Q: What does r2SCAN give for Al on H-terminated diamond(001)?
A: The γ_int is 1.16 J/m^2.

Task: estimate the r2SCAN result for a VN contact on ZnS (110).
Answer: γ_int 1.42 J/m^2

Q: What does r2SCAN give for a TaN contact on AlAs (001)?
A: The γ_int is 0.21 J/m^2.

Q: What does r2SCAN give for TaN on InAs(001)?
A: The γ_int is 0.65 J/m^2.

Task: estimate the r2SCAN result for MoN on AlP(110).
Answer: γ_int 0.06 J/m^2

Task: estimate the r2SCAN result for an Yb3Si5 contact on N-terminated diamond (110).
Answer: γ_int 4.54 J/m^2

Task: estimate the r2SCAN result for a ScSb contact on Si (111).
Answer: γ_int 0.57 J/m^2

Q: What does r2SCAN give for a MoN contact on 3C-SiC (110)?
A: The γ_int is 0.55 J/m^2.

Q: What does r2SCAN give for a Fe3Si contact on diamond (001)?
A: The γ_int is 4.63 J/m^2.

Task: estimate the r2SCAN result for TaN on c-BN(110).
Answer: γ_int 3.23 J/m^2

Task: estimate the r2SCAN result for a Pd contact on Cd2SeTe (001).
Answer: γ_int 0.13 J/m^2

Q: What does r2SCAN give for RhSn2 on GaN(0001)?
A: The γ_int is 1.43 J/m^2.

Task: estimate the r2SCAN result for MoN on Si(110).
Answer: γ_int -0.68 J/m^2

Task: estimate the r2SCAN result for InP3 on H-terminated diamond(001).
Answer: γ_int 1.35 J/m^2

Q: What does r2SCAN give for a Zn contact on InGaP2 (001)?
A: The γ_int is 0.31 J/m^2.

Task: estimate the r2SCAN result for a Co contact on AlN (0001).
Answer: γ_int 2.64 J/m^2

Q: What does r2SCAN give for a PdSn4 contact on Si (111)?
A: The γ_int is 0.53 J/m^2.

Q: What does r2SCAN give for a Ti2AlC contact on In2AsP (001)?
A: The γ_int is -0.25 J/m^2.

Q: What does r2SCAN give for a VN contact on Si (110)?
A: The γ_int is 0.90 J/m^2.

Task: estimate the r2SCAN result for an YRh5 contact on Ge (111).
Answer: γ_int -1.38 J/m^2

Q: What does r2SCAN give for a Zn contact on BeTe (001)?
A: The γ_int is 0.31 J/m^2.

Q: What does r2SCAN give for a Ru contact on InAlAs2 (001)?
A: The γ_int is 0.98 J/m^2.

Task: estimate the r2SCAN result for a TaN contact on F-terminated diamond (111).
Answer: γ_int -4.67 J/m^2

Q: What does r2SCAN give for an Y2C contact on AlN (10-10)?
A: The γ_int is 1.08 J/m^2.

Q: What does r2SCAN give for AuIn2 on ZnO(10-10)?
A: The γ_int is 0.98 J/m^2.

Task: estimate the r2SCAN result for a CrSi contact on 6H-SiC (000-1).
Answer: γ_int 1.97 J/m^2

Q: What does r2SCAN give for a CuTe contact on GaAs (001)?
A: The γ_int is -0.01 J/m^2.